Calculations on the reaction Sc(Me-amd)Cp2* → Sc(CH3NC(CH3)NCH2)Cp2* + H* on Al/Sc-terminated Al3Sc(111) precovered with 10.3 Sc per nm² (2.03 nm² cell, Me-amd: N,N'-dimethylacetamidinate) with harmonic transition-state theory on rev-vdW-DF2 (remark: this method missed its lab check on clean surfaces' barriers; the program warned about an electronic state; an adsorbate's ring lies on the surface, and has nearly left its metal; an adsorbed state may be short-lived; it may split as it lands; may be too fast, as any rise to the separated fragments isn't counted; further bonds break past the saddle) yield a log10 of the forward rate constant in s⁻¹ (200 °C) of 12.0, a log10 of the forward rate constant in s⁻¹ (300 °C) of 12.1 and a log10 of the forward rate constant in s⁻¹ (400 °C) of 12.3.
With PBEsol ΔSCF on r2SCAN+rVV10 geometries, we obtain for a Hf atom (in Cl3Hf; bonded to 3 Cl, and to 3 O of the surface) of the adsorbed product of the step HfCl4 → HfCl3* + Cl* on clean α-quartz SiO₂(0001), reconstructed with Si–O–Si bridges (at a coverage of 0.70/nm²) (remark: not checked against measurements; the product may have lower forms; less sure for a transition metal in a compound) a core-level Hf 4f7/2 binding-energy shift (relative to Hf bonded to 4 Cl in gaseous HfCl4) of -1.25 eV.
Calculations on an O atom (neighbours Ga at 1.81 Å (which has 4 O), Zn at 2.05 Å (5 O), In at 2.38 Å (6 O)) in amorphous In-Ga-Zn-O (In:Ga:Zn = 3:2:1) (sample 2, generated by quenching, no defect introduced, smeared by 1 eV, energy axis anchored to the peak position measured for ZnO) with LAK with a full core hole on r2SCAN geometries (remark: such values missed their lab check; a learned potential made the glass) yield an onset of the O K-edge absorption (where the cross-section reaches 0.25 Mb) of 531.46 eV, a centroid of the O K-edge absorption (over 528 to 548 eV) of 538.15 eV, a peak energy of the O K-edge absorption (1st of 2 peaks) of 534.5 eV and a peak energy of the O K-edge absorption (2nd of 2 peaks) of 545.7 eV.
Calculations on iodine at the sulfur position (I(S)) in 1T-HfS₂ in #164 with r2SCAN+rVV10 yield a distance from the I atom to its nearest neighbour, Hf (charge +1) of 2.94 Å and a displacement of the I atom from the lattice site (charge +1) of 0.36 Å.
With r2SCAN+rVV10, we obtain for layered hexagonal (held flat) Al0.75Sc0.25N with Ca on 8.33% of the cation sites and Hf on 8.33% of the cation sites (stress-free, one quasi-random Al28Sc12Hf4Ca4N48 cell) (remark: not checked against measurements) an energy relative to the wurtzite phase of 78.0 meV per formula unit.
With HSE06 on r2SCAN geometries, we obtain for an O atom (bonded to 1 Ga and 2 Zn; 2.71 Å from the defect) at an O vacancy holding two H (charge 0; as two H on metals; the missing O was bonded to 2 Ga and 1 Zn; nearest metals Ga at 1.8 Å, Ga at 1.9 Å, Zn at 2.5 Å, Ga at 2.6 Å and Zn at 3.2 Å) in amorphous In-Ga-Zn-O (In:Ga:Zn = 1:3:6) (remark: such values missed their lab check; a learned potential made the glass) a quadrupole coupling C_Q of ¹⁷O of 3.89 MHz.
Calculations on Mg on Ga's site with added H near the interface of Al2O3 on GaN(0001) (depth 3.5 Å in the GaN, Ga-polar (0001) face against Al₂O₃, interface 1) with HSE06 (remark: one site in one model; shallow levels aren't counted; its depth differs with its charge) yield a stable charge across the gap of GaN of 0.00 e.
With ωB97M-V/SMD//B3LYP-D4 with no outer waters and a literature proton hydration energy, we obtain for [La(C₂HO₄)(H₂O)₇]2+ = [La(C₂O₄)(H₂O)₇]+ + H+ (aqueous) (ligand, in any protonation state: oxalate) (remark: this method missed its lab check; the method's mean absolute error on like measurements is 4.1 log units) a pKa at 25 °C of -1.2 and a standard Gibbs energy of reaction at 25 °C of -7.0 kJ/mol.
Calculations on gold at the carbon position (Au(C)) in Mo₂C in #60 with RPBE on r2SCAN geometries (remark: not checked against measurements) yield a solution energy (against bulk Au and diamond) of 6.69 eV.
Calculations on HfC in #225 (pure shear stress on the (111) plane in the [112̄] direction) with r²SCAN yield a shear modulus (at small strain) of 203 GPa.
With HISS, we obtain for interstitial C near the interface of Al2O3 on 4H-SiC(0001) (4.0 Å into the amorphous Al2O3 from interface 2, the C face, (000-1), of 4H-SiC against Al2O3, bonded to 1 Al + 2 O at charge +2, bonded to 5 Al at charge -4) (remark: one site in one model; the glass itself may hold the carrier; includes a wider rearrangement of the stack; the defect moves or rebonds away from this site; its depth differs with its charge; the same calculation in HSE06 missed its lab check) a transition level above valence band of 4H-SiC (-3/-4) of 3.35 eV.
With PW6B95-D3(BJ)//ωB97X-D3(BJ), we obtain for the gas-phase protolysis MoO2I2 + HN(CH3)2 → MoO2(N(CH3)2)I + HI (remark: the same calculation in ωB97M-V missed its lab check on activation energies) an activation enthalpy at 298 K (from separated reactants, singlet path) of 36.0 kJ/mol.
Calculations on the gas-phase dissociative electron attachment e⁻ + CrO2Et2 → Cr(O)Et2⁻ + O with r2SCAN-D4//ωB97X-D3(BJ) (remark: not checked against measurements; the double hybrid and the other functionals disagree) yield a thermochemical threshold energy at 0 K of 4.51 eV.
With LAK on r2SCAN geometries, we obtain for an O atom (bonded to 5 Zn; 3.78 Å from the defect) at an O vacancy (charge 0; the missing O was bonded to 2 In and 1 Zn; nearest metals Zn at 1.2 Å, In at 1.9 Å, In at 2.1 Å, Zn at 3.2 Å and Zn at 3.4 Å) in amorphous In-Zn oxide (In:Zn = 1:3) (remark: such values missed their lab check; a learned potential made the glass) a quadrupole coupling C_Q of ¹⁷O of 2.79 MHz.
Calculations on the etch step (*Ge)Ge(OH)3 + H2O(g) + NH3(g) → *GeH + Ge(OH)4(g) + NH3(g) (H2O breaking the last Ge-Ge back bond, with NH3 as the proton's relay; once the site has reacted with 2 H2O) on Ge(110) with a monolayer of H (one on each outermost Ge atom) (in-plane cell area of 1.36 nm²) with RPBE//r2SCAN+rVV10 (remark: r2SCAN+rVV10 missed its lab check on barriers; may include the relief of strain in an etched pit) yield a reverse barrier (from an intermediate) of 2.23 eV.
Calculations on a Pca2_1 Hf₀.₅Zr₀.₅O₂ (100) slab in vacuum (6 cation layers) (polar axis c, Hf and Zr in alternate planes, 1×2 cell, bare, doped with 1 La for Hf and 1 F for O per 51 Å² cell, dopants in the middle layers) with r2SCAN+rVV10 (remark: not checked against measurements) yield a shortest distance from La to F of 2.31 Å and a mean change in the bond vectors far from the dopants of 0.04 Å.